Computed values

With RPBE//rev-vdW-DF2, we obtain for the OH adlayer on the Si-terminated Mo3Si(110) surface (cell cross-section 1.35 nm^2) (remark: not checked against measurements) an adsorbate formation energy averaged over the layer, 0.7 nm⁻², with chemical potentials set by H2O(g) and H2(g) of -0.53 eV and an adsorbate formation energy averaged over the layer, 8.9 nm⁻², with chemical potentials set by H2O(g) and H2(g) of -0.46 eV.